- (010)-oriented orthorhombic Cu₂ClBr surface in Pmc2₁, no. 26, thickness t = 19.9 Å: PET-OMAD-S (machine-learned potential) surface energy -0.08 J/m2
- (110)-oriented tetragonal intermetallic Ti₄AgCu surface in P4/mmm, no. 123, thickness t = 6.2 Å: DFT (PBEsol) surface energy 2.14 J/m2